Calculations on an unsupported ultrathin film of rutile-phase SnO2 (P42/mnm) consisting of 6 cation planes parallel to (110) (2×1 cell, bare, doped with 1 Ge for Sn per 43 Å² cell, dopants in the second cation layer) with r2SCAN+rVV10 (remark: this method missed its lab check) yield a Ge dopant segregation energy referenced to the mid-film position, negative for favorable segregation of -0.046 eV per Ge.